When the point defect Na_C in diamond (C) (total spin moment of 1 μB in the -2 charge state and 0 μB in the -3 charge state) is calculated with r²SCAN (remark: an unsure charge correction), the mass-weighted displacement ΔQ between the charge states (-2/-3) is 0.67 amu^½ Å and the largest displacement of an atom between the charge states (-2/-3) is 0.12 Å. When Mg on Hf's site near the interface of monoclinic HfO2(001) on amorphous SiO2 (interface 2 + 1.2 Å into m-HfO2, 7 oxygen neighbours) is calculated with HSE (remark: one site in one model; involves a charge at which the stack's own anions bond to each other; this method missed its lab check; includes rebonding), the mass-weighted displacement ΔQ between the charge states (+2/0) is 9.4 amu^½ Å. When Sr on Zr's site in monoclinic ZrO2 (P21/c) (net spin 1 μB at charge -1 and 0 μB at charge -2) is calculated with DD-r2SCAN (remark: one charge is never the lowest (negative U)), the mass-weighted displacement ΔQ between the charge states (-1/-2) is 2.93 amu^½ Å and the largest displacement of an atom between the charge states (-1/-2) is 0.29 Å. When N on O's site next to interstitial F in α-quartz SiO2 (P3221) (net spin 1 μB at charge +1 and 0 μB at charge 0) is calculated with HISS, the mass-weighted displacement ΔQ between the charge states (+1/0) is 1.98 amu^½ Å and the largest displacement of an atom between the charge states (+1/0) is 0.19 Å. We ran HSE on the H_i-Y_Zr associate in ordered Hf0.5Zr0.5O2 (Pc, monoclinic) (overall spin moment 1 μB when the defect charge is +1, 0 μB when it is 0, metastable arrangement when it is 0) (remark: the same atoms are lower as another defect) and found that its mass-weighted displacement ΔQ between the charge states (+1/0) is 3.05 amu^½ Å and its largest displacement of an atom between the charge states (+1/0) is 0.18 Å. We ran HSE on the point defect Ni_In in cubic InP (F-43m, cubic) (total spin moment of 3 μB in the 0 charge state and 2 μB in the -1 charge state) and found that its mass-weighted displacement ΔQ between the charge states (0/-1) is 2.15 amu^½ Å and its largest displacement of an atom between the charge states (0/-1) is 0.16 Å. When the point defect V_B in h-BN (overall spin moment 1 μB when the defect charge is -2, 0 μB when it is -3, metastable arrangement when it is -2) is calculated with DD-r2SCAN (remark: an unsure charge correction), the mass-weighted displacement ΔQ between the charge states (-2/-3) is 4.73 amu^½ Å and the largest displacement of an atom between the charge states (-2/-3) is 0.84 Å. When the V_Ga-Te_As associate in zinc-blende GaAs (total spin moment of 2 μB in the 0 charge state and 1 μB in the -1 charge state) is calculated with r²SCAN (remark: depends on the cell's size), the mass-weighted displacement ΔQ between the charge states (0/-1) is 2.13 amu^½ Å and the largest displacement of an atom between the charge states (0/-1) is 0.09 Å. When the C_i-Ge_Si associate in c-Si (total spin moment of 1 μB in the +1 charge state and 0 μB in the 0 charge state) is calculated with HISS, the mass-weighted displacement ΔQ between the charge states (+1/0) is 0.94 amu^½ Å and the largest displacement of an atom between the charge states (+1/0) is 0.08 Å. We ran HSE on the V_Ga-F_O associate in β-Ga2O3 (Ga site: 4-fold O coordination, mean distance 1.84 Å, O site: 3-fold Ga coordination, mean distance 1.91 Å, net moment 3 μB (q = +1) and 2 μB (q = 0), metastable geometry for q = +1) and found that its mass-weighted displacement ΔQ between the charge states (+1/0) is 2.69 amu^½ Å and its largest displacement of an atom between the charge states (+1/0) is 0.23 Å. When W on Hf's site next to a vacancy of Hf in monoclinic HfO2 (P21/c) (net spin 1 μB at charge -1 and 0 μB at charge -2) is calculated with HSE (remark: one charge is never the lowest (negative U)), the mass-weighted displacement ΔQ between the charge states (-1/-2) is 3.34 amu^½ Å and the largest displacement of an atom between the charge states (-1/-2) is 0.23 Å. When the point defect V_O in wurtzite BeO (overall spin moment 1 μB when the defect charge is -3, 0 μB when it is -4, metastable arrangement when it is -3) is calculated with HSE (remark: one charge is never the lowest (negative U); the same atoms are lower as another defect; an unsure charge correction), the mass-weighted displacement ΔQ between the charge states (-3/-4) is 2.56 amu^½ Å and the largest displacement of an atom between the charge states (-3/-4) is 0.72 Å.